DFT results

MgZn4O5 (R-3m), -1.5% biaxial strain in the (0001) plane
functional: r²SCAN
strain normal to the (0001) plane: 1.110 %